Computed values

At the RPBE//r2SCAN+rVV10 level, the reaction Al* + 3 F* + TMEDA(g) → Al vacancy + AlF3(TMEDA)(g) (TMEDA = tetramethylethylenediamine) at a top Al atom (originally bonded to 5 F) on α-AlF$_{3}$ (11-20) surface (lateral cell area of 1.39 nm²) (remark: not checked against measurements) shows an overall reaction energy, normalized per atom removed of 0.91 eV.
At the PBEsol on HSE06 geometries level, an interstitial iridium atom in beta-silicon nitride (spin-1/2 center with charge 0 and roughly C1 symmetry) shows a total spin population on the Ir atoms of 0.73 electrons, a total spin population on the N atoms of 0.26 electrons and a total spin population on the Si atoms of 0.01 electrons.
At the HSE06 level, Na on Ga's site in GaAlSb2 (P-4m2) (an ordered alloy, with the pure elements as reservoirs) (remark: not checked against measurements) shows a formation energy with the Fermi level at midgap of 1.75 eV, a favoured charge state with the Fermi energy at the middle of the band gap of -2 e, a formation energy in the 0 charge state with the Fermi level at the valence band maximum of 2.20 eV, a formation energy in the -1 charge state with the Fermi level at the valence band maximum of 2.33 eV and a formation energy in the -2 charge state with the Fermi level at the valence band maximum of 2.84 eV.
According to r2SCAN+rVV10, N$_{2}$ on hydroxylated β-Ga$_{2}$O$_{3}$(010) with 5.8 nm⁻² terminal and 5.8 nm⁻² bridging OH (molecularly adsorbed at 0.73 per nm²) (remark: not checked against measurements) has an E$_{slab}$+ads − E$_{slab}$ − E$_{ads}$,free of -0.20 eV.
According to r2SCAN+rVV10, a top Mg atom (originally bonded to 3 O and 3 F) on fluorinated MgO(111), with 13.1 F per nm² (lateral cell area of 1.22 nm²) has a Mg Bader charge of 1.76 e and a bond length from the Mg atom to its nearest bonded surface atom of 1.96 Å.
At the HSE06 level, interstitial O atom in the vicinity of the a-La$_{2}$O$_{3}$/a-SiO$_{2}$ interface (in amorphous La$_{2}$O$_{3}$, 5.3 Å away from interface 1, relaxed coordination 3 × La + 1 × O in charge state +2 and 4 × La in charge state -2) (remark: one site in one model) shows a total spin magnetic moment (q = 0) of 0.00 μ_B, a closest-neighbor bond length of the O atom, to another O, charge state 0 of 1.446 Å and an IAO-based partial atomic charge on O at total charge 0 of -0.40 e.
According to HSE06, Zn on Ti's site in rutile TiO2 (P42/mnm) (charge -1, spin 1/2, about Cs symmetry, nucleus: O with 3 Ti at 1.93 to 2.00 Å, 2.72 Å from the atom with the most spin, mean of 2 alike) (remark: this charge is never the stable one) has an oxygen-17 hyperfine interaction tensor eigenvalue closest to zero of -2.17 MHz, a ¹⁷O principal hyperfine coupling constant (middle by magnitude) of -2.42 MHz, a ¹⁷O principal hyperfine coupling constant (largest in magnitude) of -18.5 MHz and a core-polarization contribution to the ¹⁷O isotropic hyperfine coupling constant of 4.42 MHz.
At the PBEsol ΔSCF on r2SCAN+rVV10 geometries level, a surface In atom (bonded to 5 O, and to Cl of the adsorbate; 0.9 Å below the adsorbate-free surface's top heavy atom) beside intact adsorbed HfCl4 on pristine bixbyite-type In$_{2}$O$_{3}$(111) (surface coverage 0.56 nm⁻²) (remark: its lab check passed, but had no case like this; partly dissociated, with a bond stretched by over 18%; at best metastable, as a reacted form is lower) shows an In 3d5/2 CLS relative to the substrate component of 0.20 eV.
At the HSE06 level, an oxygen substitutional on nitrogen complexed with a lithium substitutional on aluminum in aluminum nitride (charge +1, spin 1, about Cs symmetry, nucleus: Li with 1 O at 1.94 Å and 3 N at 1.98 to 2.17 Å, part of the defect, 2.17 Å from the atom with the most spin) shows an A(⁷Li) principal value (smallest in magnitude) of -0.69 MHz, an A(⁷Li) principal value (middle in magnitude) of 1.74 MHz and an A(⁷Li) principal value (largest in magnitude) of -4.65 MHz.
At the HSE06 on r2SCAN+rVV10 geometries level, polar orthorhombic (Pca21) ZrO2 with uncompensated vacancies on 1.56% of the O sites ((111) film at 0% biaxial strain, Zr32O63 cell, uniform polarization reversal through the tetragonal structure) shows a theoretical electronic band gap (at the transition state) of 2.24 eV.
At the r2SCAN on HSE06 geometries level, Cr on Hf's site in HfZrO4 (Pc) (polar orthorhombic phase, Hf and Zr in alternate (001) planes, charge 0, spin 1, about C1 symmetry, nucleus: O with 1 Cr at 2.12 Å, 2 Zr at 2.14 to 2.34 Å and 1 Hf at 2.25 Å, 2.12 Å from the atom with the most spin) shows a ¹⁷O C$_{Q}$ of -1.71 MHz and a spin density integrated over the atom's Voronoi cell of 0.013 electrons.
At the HSE06 level, an interstitial hydrogen atom complexed with an aluminum substitutional on titanium in tetragonal strontium titanate (charge +1, spin 1/2, about C1 symmetry, nucleus: O with 2 Ti at 1.94 to 1.99 Å and 3 Sr at 2.63 to 2.85 Å, 5.25 Å from the atom with the most spin) (remark: some of the distortion may be the host's own) shows a p-projected spin magnetization within the atom's PAW sphere of 0.020 electrons.